Computed values

We ran DFT (LDA) on a parallel bilayer of PtS2 on H-MoTe2 in AbA AbC stacking (sites lettered from the bottom, anions in capitals, strained to a common lattice) (remark: not checked against measurements) and found that its relative stacking energy (AbA BcA set to zero) is 123.66 meV per unit cell, its vertical distance between the nearest atomic planes of adjacent layers is 3.881 Å and its dipole potential step (upper vacuum relative to lower vacuum) is -145.4 mV.
When a parallel bilayer of MgCl2 on H-MoTe2 with its upper layer shifted 1/6 of the cell's long diagonal from AbA AbC stacking (sites lettered from the bottom, anions in capitals, strained to a common lattice, AbA BcA is at 1/3) is calculated with r2SCAN+rVV10 (remark: not checked against measurements), the relative stacking energy (AbA BcA set to zero) is 31.67 meV per unit cell, the vertical distance between the nearest atomic planes of adjacent layers is 3.769 Å and the dipole potential step (upper vacuum relative to lower vacuum) is 111.8 mV.
When a parallel bilayer of CdI2-type ZnCl2 on H-MoTe2 with its upper layer shifted 5/6 of the cell's long diagonal from AbA AbC stacking (sites lettered from the bottom, anions in capitals, strained to a common lattice, AbA BcA is at 1/3) is calculated with r2SCAN+rVV10 (remark: not checked against measurements), the relative stacking energy (AbA BcA set to zero) is 35.96 meV per unit cell, the vertical distance between the nearest atomic planes of adjacent layers is 3.756 Å and the dipole potential step (upper vacuum relative to lower vacuum) is 99.5 mV.